Calculated properties

HSE06 run on m-ZrO2, Ag_Zr, charge -2, spin 1/2, about C1 symmetry, nucleus: Zr with 7 O at 1.97 to 2.28 Å, 3.84 Å from the atom with the most spin (remark: hardly checked against measurements for such a metal; the isotropic part is numerically unsure by about 3 MHz; the isotropic part lacks core polarization) finished: A(⁹¹Zr) principal value (smallest in magnitude) = -3.56 MHz, intermediate-magnitude principal value of the ⁹¹Zr hyperfine tensor = -3.92 MHz, ⁹¹Zr principal hyperfine coupling constant of largest magnitude = -7.40 MHz